* NbNi$_3$ (Pm$\bar{3}$m): MACE-MPA-0 (machine-learned potential) (remark: without LO-TO splitting) highest optical phonon frequency at Γ 228 1/cm
* RbSrCO$_3$F (P$\bar{6}$m2): r2SCAN (remark: without LO-TO splitting) highest optical phonon frequency at Γ 1445 1/cm